Calculated properties

- gaseous Mo(NtBu)Br2⁺, cation of: dibromo(tert-butylimido)molybdenum: ωB97M-V//ωB97X-D3(BJ) ground-state spin multiplicity 2
- T-phase (P42/nmc) ZrO2 (110) film with 6 layers of metal ions and vacuum on both sides, indices based on a 3.6 × 3.6 × 5.2 Å unit cell, +3% in-plane biaxial strain, no adsorbates, symmetry imposed: r2SCAN+rVV10 (remark: not checked against measurements; keeps its phase only while its symmetry is held) effective coordination number in cation layer 1 (counted from the surface, mean of both faces) 5.0, effective coordination number in cation layer 2 (counted from the surface, mean of both faces) 5.9, effective coordination number in cation layer 3 (counted from the surface, mean of both faces) 5.8
- elementary step AlHF2* → AlF2* + H* at the Al/Co-terminated (110) surface of CoAl: RPBE//rev-vdW-DF2 (remark: this method puts whole depositions too far uphill) reaction energy (each species adsorbed separately) -0.05 eV
- reaction Mo(CH2CHCHCH2)3(g) + 2 H2(g) → Mo(s) + CH2CHCHCH2(g) + 4 C2H4(g): optB88-vdW//rev-vdW-DF2 (remark: this method missed its lab check, putting depositions too far uphill) electronic reaction energy 0.18 eV, reaction free energy with each gas at 1 bar (200 °C) -1.85 eV, reaction free energy with each gas at 1 bar (300 °C) -2.30 eV, reaction free energy with each gas at 1 bar (400 °C) -2.73 eV
- Rh [Fm-3m], Zn migration by the vacancy mechanism, path: the lowest for long-range travel, on Rh's site, paired with a vacancy of Rh: PBEsol (remark: a rival form or path lies close; this method missed its lab check) migration barrier at a hydrostatic volume change of -1.5% 1.871 eV, migration barrier at a hydrostatic volume change of +1.5% 1.764 eV, migration barrier at -2% biaxial strain in the (111) plane in the most favourable orientation 1.876 eV, migration barrier at +2% biaxial strain in the (111) plane in the most favourable orientation 1.670 eV, migration barrier at -1% strain under uniaxial stress along [100] in the most favourable orientation 1.778 eV, migration barrier at +1% strain under uniaxial stress along [100] in the most favourable orientation 1.710 eV
- gaseous MnI2, name: manganese diiodide: CCSD(T)//ωB97X-D3(BJ) (remark: not checked against measurements) adiabatic ionization energy 9.58 eV, adiabatic electron affinity 1.52 eV
- sinoite (disilicon dinitride oxide), Nb on the Si site (NbSi), chemical potentials referenced to the elemental phases: r2SCAN with HSE06 band edges (remark: not checked against measurements) formation energy with Fermi level in mid gap 2.92 eV, most stable charge with Fermi level in mid gap 1 e
- silicon [Fd-3m, no. 227], substitutional Ti on the Si site at the 90° Shockley partial dislocation, Burgers vector 1/6⟨112⟩, line along ⟨110⟩, glide plane (111), core structure: glide set, with the double-period reconstruction, one defect per 15.4 Å of line: HSE06 on r2SCAN geometries (remark: the same calculation in r2SCAN missed its lab check) binding energy to the dislocation (positive if they attract, charge 0) 1.00 eV, binding energy to the dislocation (positive if they attract, charge -1) 1.22 eV
- bare buckled-dimer Ge(100), p(2×2) cell, following bromine adsorption to 9.4 × 10¹⁴ cm⁻², 1.28 nm² surface cell: r2SCAN+rVV10 (remark: a rebuilt layer, which a real surface needn't reach) mean Bader charge (added Br bonded to 1 Ge) -0.42 e, mean Br-Ge bond length (added Br bonded to 1 Ge) 2.317 Å
- isolated neutral O–Te atom pair, lowest state found, referenced to the free atoms: scalar-relativistic MP2 (remark: not checked against measurements) interaction energy (0.2 Å apart) 7706.0 eV, interaction energy (0.25 Å apart) 4750.8 eV, interaction energy (0.3 Å apart) 3125.4 eV, interaction energy (0.35 Å apart) 2177.2 eV, interaction energy (0.4 Å apart) 1573.5 eV, interaction energy (0.45 Å apart) 1151.2 eV
- gaseous InF3(CO), name: carbonyltrifluoroindium: ωB97M-V//ωB97X-D3(BJ) (remark: the ion is at best metastable) change in the anion's energy on relaxing from the neutral's geometry -1.40 eV
- adsorbed Ni atom (Ni_ad) on free-standing monolayer 1T-PtSe2: rev-vdW-DF2 (remark: not checked against measurements) formation energy when neutral (from fcc Ni) 1.89 eV
- rock-salt ZnO doped with 16.7 at.% Sr (cation basis), zero external stress, random alloy modelled by one Zn40Sr8O48 SQS: PBEsol (remark: not checked against measurements) lattice constant a 4.482 Å
- reaction Ni(CH2CCH2)* → Ni* + CH2CCH2* on Ni-terminated δ-Ni2Si(100) (axes b < a < c): harmonic transition-state theory on r2SCAN+rVV10//rev-vdW-DF2 (remark: the same calculation in rev-vdW-DF2 missed its lab check on barriers) log10 of the forward rate constant in s⁻¹ (200 °C) 7.4, log10 of the forward rate constant in s⁻¹ (300 °C) 8.3, log10 of the forward rate constant in s⁻¹ (400 °C) 9.0, log10 of the backward rate constant in s⁻¹ (300 °C, per site at unit coverages) 10.8
- amorphous InGaZnO4 of low density (5.53 g/cm³), In atom (bonded to 4 O; to 5 O without the defect; 3.31 Å from the defect) at an O vacancy holding one H (charge -1; as H on metal; the missing O was bonded to 2 In and 1 Zn; nearest metals Zn at 1.7 Å, In at 1.7 Å, In at 2.3 Å, Zn at 3.2 Å and In at 3.3 Å): r²SCAN (remark: such values missed their lab check, which had only other elements; a learned potential made the glass; metals trap two of the electrons, and in HSE06 such forms are almost never as stable as charge +1; the sign means little, as η is near 1) quadrupole coupling C_Q of ¹¹⁵In -236 MHz, field-gradient asymmetry η 0.90
- first transition state for cleavage of the Si–O bond in the SiO2 cluster model Si(OH)2F-OSiH3 by HF2⁻ in aqueous solution, 3 further explicit waters, etchant at 1 mol/L, associative path; at this point: Si-F forms: ωB97M-V/SMD//B3LYP-D4 Si-O Wiberg bond order (bond to the leaving group) 0.71, intrinsic atomic orbital charge on the central Si 1.96 e, intrinsic atomic orbital charge on the leaving O -1.02 e, Si-F Wiberg bond order (forming bond) 0.18
- amorphous multicomponent oxide with In, Ga and Zn cations in a mole ratio of 4:1:1, Ga atom (bonded to 5 O; 2.22 Å from the defect) at an O vacancy (charge +2; the missing O was bonded to 2 In and 2 Ga; nearest metals Ga at 2.2 Å, In at 2.3 Å, In at 2.5 Å, Ga at 2.8 Å and Zn at 3.3 Å): LAK on r2SCAN geometries (remark: such values missed their lab check; a learned potential made the glass; includes a lasting rearrangement of the glass) quadrupole coupling C_Q of ⁷¹Ga 19.7 MHz
- gallium antimonide [F-43m, no. 216], In solute atom at an Ga lattice site, coherent TB on (111),, twinned by rotation, not reflection, net charge 0: HSE06 on r2SCAN geometries (remark: not checked against measurements) segregation energy (on the site nearest the fault plane, negative if bound) -0.019 eV
- wurtzite GaN [P63mc], Sn on Ga's site, charge +1, no free-carrier scattering, 1e20 defects/cm³, averaged over directions: HSE06 (partly with r2SCAN force constants) + T-matrix and Boltzmann transport (remark: the same calculation in r2SCAN missed its lab check on dopants that give free carriers; the defect's scattering is probably a little low) lattice thermal conductivity at 300 K (with only the defect's force-constant change) 208 W/(m K)
- P21/c ZrO2 with 3.12% of the cations replaced by Zn and 3.12% by W, zero external stress, random alloy modelled by one Zr30ZnWO64 SQS: r2SCAN+rVV10 (remark: not checked against measurements) shortest edge of the pseudocubic cell 5.116 Å, middle edge of the pseudocubic cell 5.219 Å, longest edge of the pseudocubic cell 5.279 Å
- one Y atom on free-standing monolayer h-BN with a divacancy: HSE06+rVV10 on r2SCAN+rVV10 geometries (remark: the same calculation in r2SCAN+rVV10 missed its lab check) binding energy (at its deepest site, against the free atom, positive if bound) 8.67 eV, energy relative to the free atom (at the transition state for passing through) -6.58 eV, energy relative to an adatom on the pristine sheet (at its deepest site) -8.15 eV, energy relative to an adatom on the pristine sheet (at the transition state for passing through) -6.05 eV
- interstitial Cl in amorphous In-Zn oxide (In:Zn = 1:5), at a site where it rests at charge -1 as a chloride ion, with Cl bonded to Zn at 2.38 Å, Zn at 2.44 Å, Zn at 2.66 Å, Fermi level at the conduction band minimum, against ½Cl2: DD-PBE0 (remark: a learned potential made the glass; not checked against measurements; one site in one model; includes a lasting rearrangement of the glass) formation energy (charge -1) -0.83 eV
- gaseous Ir(O2CH)⁺, doublet, cation of: (formato)iridium: ωB97X-D3(BJ) zero-point energy 0.662 eV, lowest harmonic wavenumber 384 cm-1, highest harmonic wavenumber 3196 cm-1
- elementary step CH3Cl* → CH3* + Cl* at the Al/Ir-terminated (110) surface of IrAl: harmonic transition-state theory on RPBE//rev-vdW-DF2 (remark: the reactant is unbound in this method, so this means little) log10 of the forward rate constant in s⁻¹ (200 °C) 5.0, log10 of the forward rate constant in s⁻¹ (300 °C) 6.6, log10 of the forward rate constant in s⁻¹ (400 °C) 7.7
- Si0.5Ge0.5(100) 2×1 with a single H bonded to each dimer atom, etch step (*Ge)(*GeH)(*Si)SiF + HF(g) + H2O(g) → (*Ge)(*Si)SiF2 + *GeH2 + H2O(g) (HF breaking the Si-Ge dimer bond, with H2O as the proton's relay), initial bond lengths at one Si site: Si–F 1.61 Å, Si–Si 2.36 Å, Si–Ge 2.39 and 2.45 Å, cell area 1.22 nm²: r2SCAN+rVV10 (remark: one random arrangement of the alloy) zero-point correction to the co-adsorption energy of both molecules before reaction 0.17 eV, zero-point correction to the reaction energy (from the separated reactants to the separated products) 0.03 eV
- gaseous (SiH3)2O⁺, doublet, cation of: disiloxane: ωB97X-D3(BJ) highest Hirshfeld spin population on one lone H on the central Si 0.25, Hirshfeld spin population on the siloxo ligand 0.59
- (0001)-oriented Ru with a (2×2) superstructure of hcp-bound O (one O per four surface Ru atoms), reaction aniline → NHPh* + H* (by N-H scission, with the H going to the surface's O), 1.01 nm² supercell: rev-vdW-DF2//r2SCAN+rVV10 (remark: not checked against measurements) reaction energy (from the separated reactants to the adsorbed products) -0.84 eV
- amorphous form of Ga2O3, O atom (bonded to 3 Ga; 3.56 Å from the defect) (the higher in coupling of 2 such) at an O vacancy holding two H (charge 0; as two H on metals; the missing O was bonded to 3 Ga; nearest metals Ga at 1.8 Å, Ga at 1.8 Å, Ga at 2.5 Å, Ga at 3.1 Å and Ga at 3.5 Å): LAK on r2SCAN geometries (remark: such values missed their lab check; a learned potential made the glass) quadrupole coupling C_Q of ¹⁷O 5.63 MHz
- SiC [P63mc], single Shockley stacking fault (4,2) on (0001), 6H polytype, Zhdanov numbers counted towards the Si face, under 2% compressive biaxial strain in the plane, repeated every 45 Å: r²SCAN (remark: not checked against measurements; a shift away from the gap comes only from the repetition) calculated band gap narrowing 0.176 eV, valence band edge relative to the perfect crystal's -0.004 eV, conduction band edge relative to the perfect crystal's -0.180 eV
- reaction ZrF3(NH2)(g) + e⁻ → ZrF3⁺(g) + NH2⁻(g) + e⁻: PBE0-D3(BJ)//ωB97X-D3(BJ) (remark: not checked against measurements) thermochemical threshold energy at 0 K 11.63 eV
- β-Si3N4(0001) with 6.0 surface NH2 and 6.0 surface NH species per square nanometre, reaction N-InMe2* + NH3 + NH3 → N-InMe(NH2)* + CH4 + NH3 (co-reactant's ligand exchange; following N-H* + InMe3 → N-InMe2* + CH4; the grafted In is bonded to one N and two NH2 of the surface), 1.50 nm² surface cell: rev-vdW-DF2//r2SCAN+rVV10 (remark: r2SCAN+rVV10 missed its lab check on barriers) activation barrier (from the adsorbed state) 1.35 eV, transition-state energy (relative to the separated reactants) 0.61 eV, reverse barrier (from the adsorbed products) 1.78 eV
- elementary step NiI2* → NiI* + I* at the Ni/Si-terminated (111) surface of NiSi: r2SCAN+rVV10//rev-vdW-DF2 (remark: the same calculation in rev-vdW-DF2 missed its lab check) activation barrier from the adsorbed reactant 0.12 eV